Computed values

| Formula | System | Functional | Cr-Cl distance (bond that the reaction breaks) [Å] | Cr-Cl Mayer bond order (bond that the reaction breaks) | Si-Cl distance (bond that the reaction forms) [Å] | Si-Cl Mayer bond order (bond that the reaction forms) |
|---|---|---|---|---|---|---|
| prereactive complex in the gas-phase abstraction reaction of CrO2Cl2 with SiCl3 forming CrO2Cl and SiCl4 | doublet spin state | ωB97X-D3(BJ) | 2.10 | 1.05 | 4.55 | 0.00 |